Task: estimate the r²SCAN result for In3BN2P2 (space group P3m1) (-3.6% biaxial strain in the (0001) plane).
Answer: density of states within about 0.2 eV of the Fermi level 0.119 states/eV per atom, energy relative to the unstrained cell 29.76 meV/atom and mean in-plane stress, positive in tension -7.810 GPa

Q: What does AM05 give for Ti3Co5Al2 (space group P4/mmm)?
A: The density of states within about 0.2 eV of the Fermi level is 0.822 states/eV per atom, the spin polarisation near the Fermi level is 11.36 % and the largest spin moment on one atom is 0.858 μB.

Q: What does GGA-PBEsol give for WCo2Zn (space group P4/mmm) (-2.4% biaxial strain in the (001) plane, other dimensions held)?
A: The density of states within about 0.2 eV of the Fermi level is 0.692 states/eV per atom, the mean Fermi velocity is 4.104 10⁵ m/s, the energy relative to the unstrained cell is 24.85 meV/atom and the mean in-plane stress, positive in tension is -14.63 GPa.

Task: estimate the HSE result for Mn2IrRh2PtAl2 (space group P-4m2).
Answer: density of states within about 0.2 eV of the Fermi level 0.129 states/eV per atom, spin polarisation near the Fermi level 14.70 % and largest spin moment on one atom 4.190 μB

Q: What does HSE give for Mg2Cu (space group P4/mmm)?
A: The density of states within about 0.2 eV of the Fermi level is 0.313 states/eV per atom and the mean Fermi velocity is 11.14 10⁵ m/s.

Task: estimate the GGA-PBEsol result for TaCo5Zn4 (space group P4/mmm) (on the lattice of TaPd5Zn4).
Answer: density of states within about 0.2 eV of the Fermi level 1.463 states/eV per atom, spin polarisation near the Fermi level -59.63 %, shear modulus (Hill average) 23.23 GPa, Young's modulus (Hill average) 60.86 GPa, elastic constant C11 84.44 GPa and elastic constant C12 50.76 GPa

Task: estimate the PBEsol+SOC result for PtNi4 (space group I4/m) (+2.4% biaxial strain in the (001) plane).
Answer: density of states within about 0.2 eV of the Fermi level 1.596 states/eV per atom, largest spin moment on one atom 0.617 μB and largest orbital moment on one atom, in size 0.105 μB

Task: estimate the rev-vdW-DF2 result for HgF (space group Fm-3m).
Answer: density of states within about 0.2 eV of the Fermi level 0.460 states/eV per atom, mean Fermi velocity 5.546 10⁵ m/s and energy relative to the I4/mmm structure 375.7 meV/atom